Simulation summary

Crystal & Space group & Theory & Remark & Result \\
\hline
AuMgP & P6$_{3}$/mmc & DFT-PBEsol & without LO-TO splitting & maximum zone-center phonon frequency (no LO-TO splitting) 250 cm⁻¹ \\
Fe$_{5}$Ni$_{3}$PdPt & Amm2 & PET-OMat-S (machine-learned potential) & - & arithmetic mean of the Voigt and Reuss shear moduli 84.03 GPa; Hill Young's modulus E$_{H}$ 214.1 GPa; ν$_{H}$ 0.274; polycrystalline P-wave velocity 5.140 km/s; polycrystalline transverse sound velocity 2.867 km/s; Debye temperature (elastic) 411.8 K \\